First-principles data

Within BEEF-vdW on rescaled rev-vdW-DF2 geometries, Ga in place of one Si atom 4.4 Å below the Si-terminated tetragonal MoSi2(112) surface (remark: the same calculation in rev-vdW-DF2 missed its lab check on pure metals) is found to have a reaction energy of Ga-for-Si substitution by GaH<sub>3</sub> gas, with 3/2 H<sub>2</sub>(g) and solid Si as by-products of -0.66 eV.